| crystal | system | functional | remark | result |
|---|---|---|---|---|
| loss of a C atom from CH2C(O)CHC(C)O* to the Ru(0001) surface, leaving CH2C(O)CHCO* + C* | - | RPBE//rev-vdW-DF2 | not checked against measurements | ΔE of reaction with adsorbates at infinite separation -0.49 eV |
| CH3C(C)CH2* → CH3C(C)CH* + H* on the Al-terminated Al3Ti(110) surface | - | rev-vdW-DF2 | not checked against measurements | ΔE of reaction with adsorbates at infinite separation 0.11 eV |
| α-cristobalite SiO2(101) with a surface Si-H density of 4.9 nm⁻² | reaction Si-H* + SiMe3(NMe2) → Si-SiMe3* + HNMe2 (SiMe3(NMe2) = (dimethylamino)trimethylsilane), 1.63 nm² cell | optB88-vdW//r2SCAN+rVV10 | not checked against measurements | energy change of reaction from isolated reactants to adsorbed products 0.13 eV; reaction energy from the separated reactants to the separated products 0.38 eV; energy cost of desorbing the volatile by-product 0.25 eV |
| reaction Ni(Cp)* + H* → Ni* + CpH* on Si-terminated NiSi2(111) | - | rev-vdW-DF2 | this method puts whole depositions too far uphill | ΔE of reaction with adsorbates at infinite separation -0.08 eV |